DFT results

According to vdW-DF3-opt1, orthorhombic AgF₃Rb₂ (space group Immm) has a formation energy from the elements of -2.20 eV atom⁻¹.
At the MACE-MPA-0+D3(BJ) (machine-learned potential) level, Sc2GeS4 (space group R-3m) shows a formation energy from the elements of -0.80 eV atom⁻¹.
At the r2SCAN+SOC level, tetragonal C₂HfSiTa₂ (space group I4mm) shows a formation energy from the elements of -0.41 eV atom⁻¹.
According to AM05, tetragonal Ba₄Zn (space group I4/mmm) has a formation energy from the elements of 0.13 eV atom⁻¹.
According to DFT (r2SCAN), TiTe (space group Pnma) has a formation energy from the elements of -0.77 eV atom⁻¹.
At the DFT (PBEsol) level, monoclinic GaInN₆Y₄ (space group Cm) shows a formation energy from the elements of -1.12 eV atom⁻¹.
According to hybrid DFT (HSE06), Ga5P4As (space group R3m) has a formation energy from the elements of -0.50 eV atom⁻¹.
According to BLYP, MgCd2WN4 (space group I-42m) (remark: doubtful: it includes the strain energy of another functional's geometry) has a formation energy from the elements of -0.52 eV atom⁻¹.
According to SevenNet-l3i5 (machine-learned potential), monoclinic GeSiW (space group C2/m) has a formation energy from the elements of -0.14 eV atom⁻¹.
According to PET-MAD-S 1.6+D3(BJ) (machine-learned potential), trigonal S₃Sc₂ (space group P3̄m1) has a formation energy from the elements of -2.23 eV atom⁻¹. Measurements on S3Sc2 (Fddd) find a formation enthalpy of -1171.5 kJ/mol (298 K).
According to DFT (LDA), BaGa2As2 (space group R-3m) (remark: doubtful: it includes the strain energy of another functional's geometry) has a formation energy from the elements of -0.61 eV atom⁻¹.
At the RPA@r2SCAN level, rhombohedral AsCsLiNa (space group R3m) shows a formation energy from the elements of -0.56 eV atom⁻¹.
According to DFT (LDA), monoclinic Cd₂Mg₂S₂Te₃Zn (space group Cm) (remark: doubtful: it includes the strain energy of another functional's geometry) has a formation energy from the elements of -0.68 eV atom⁻¹.
According to PET-OMat-S (machine-learned potential), monoclinic C₃Mg₂N₆Zn (space group C2/m) has a formation energy from the elements of -0.50 eV atom⁻¹.
According to SCAN, trigonal F₆HfRbTl (space group P312) has a formation energy from the elements of -3.41 eV atom⁻¹.
According to r2SCAN+rVV10, monoclinic C₂FeN₂SSe (space group Cm) (remark: not the ground state) has a formation energy from the elements of 0.14 eV atom⁻¹.
According to SevenNet-l3i5 (machine-learned potential), orthorhombic Ge₂MoSi₂Ta (space group Amm2) has a formation energy from the elements of -0.23 eV atom⁻¹.
According to TPSS, orthorhombic ordered Mg₀.₇₅Cd₀.₂₅S (space group Cmmm) has a formation energy from the elements of -1.30 eV atom⁻¹.
According to MACE-MPA-0 (machine-learned potential), tetragonal Ni₂PtZn (space group I4̄m2) has a formation energy from the elements of -0.23 eV atom⁻¹.
According to PET-OMat-S (machine-learned potential), half-Heusler FeSbTa (space group F4̄3m) has a formation energy from the elements of -0.28 eV atom⁻¹.
According to DFT (r2SCAN), orthorhombic As₂In₃P (space group Cmc2₁) has a formation energy from the elements of -0.38 eV atom⁻¹.
At the hybrid DFT (HSE06) level, monoclinic CdCs₂F₆K (space group C2/m) shows a formation energy from the elements of -2.31 eV atom⁻¹.
At the DFT (PBEsol) level, tetragonal AgIn₂SnSr (space group I4mm) shows a formation energy from the elements of -0.40 eV atom⁻¹.
According to hybrid DFT (HSE06), Ga3AlPN3 (space group Pm) (remark: doubtful) has a formation energy from the elements of -0.53 eV atom⁻¹.
At the DFT (PBEsol) level, tetragonal Al₆Pt₄RhRu (space group I4/mmm) shows a formation energy from the elements of -0.95 eV atom⁻¹.
At the OFR2 level, tetragonal IrW (space group P4/mmm) shows a formation energy from the elements of -0.29 eV atom⁻¹.
At the DFT (PBEsol) level, cubic AgF₆Te (space group Fm3̄m) shows a formation energy from the elements of -1.75 eV atom⁻¹.
According to rev-vdW-DF2, tetragonal RuSi₃Sr (space group I4mm) (remark: doubtful: it includes the strain energy of another functional's geometry) has a formation energy from the elements of -0.43 eV atom⁻¹.
At the DFT (r2SCAN) level, SiS2 (space group I4/mcm) shows a formation energy from the elements of 0.30 eV atom⁻¹. Experimentally, SiS2 (Ibam) has a formation enthalpy of -250.6 kJ/mol (298 K).
At the MACE-MPA-0 (machine-learned potential) level, GeSn5C2 (space group P3m1) shows a formation energy from the elements of 0.56 eV atom⁻¹.
At the r2SCAN+SOC level, orthorhombic PdSi₂Ta₂ (space group Immm) shows a formation energy from the elements of -0.59 eV atom⁻¹.
According to GAM, tetragonal BrClO₂Sr₂Zn (space group I4mm) has a formation energy from the elements of -1.97 eV atom⁻¹.